La impurity replacing Hf at the 180° DW on (010) in the polar o-phase (Pca2_1) of HfO2 (with the tetragonal pattern kept and the polar layers in register, at -2% biaxial strain across the polar axis, charge -1, defect at (0, 0, 0) of the non-polar parent's cell, one defect per 52 Å² of wall) was studied in PBEsol on r2SCAN+rVV10 geometries (remark: not checked against measurements; the wall slides freely from some places; uncorrected for its images' field, which can attract the wall), where its E_bind (defect–wall, positive when attractive) equals 0.360 eV.

P impurity replacing Hf at the 180° DW on (010) in the polar o-phase (Pca2_1) of Hf0.5Zr0.5O2 (with the tetragonal pattern reversed and the polar layers in register, which is locally Pbca, cations ordered in planes that alternate along c, charge +1, defect at (0, 0, 0) of the non-polar parent's cell, one defect per 53 Å² of wall) was studied in PBEsol on r2SCAN+rVV10 geometries (remark: not checked against measurements; the defect partly reverses its neighbours; uncorrected for its images' field, which can attract the wall), where its E_bind (defect–wall, positive when attractive) equals -0.036 eV and its magnitude of the energy change of the defect from one domain to the other equals 0.000 eV.

Zr in place of Al at the 180° domain wall on (21-30) in wurtzite AlN (an IDB* with a kink every 2½ cells, whose step moves those kinks, charge +1, one defect per 123 Å² of wall) was studied in r2SCAN on r2SCAN+rVV10 geometries (remark: not checked against measurements; uncorrected for its images' field, which can attract the wall), where its E_bind (defect–wall, positive when attractive) equals 0.057 eV and its magnitude of the energy change of the defect from one domain to the other equals 0.000 eV.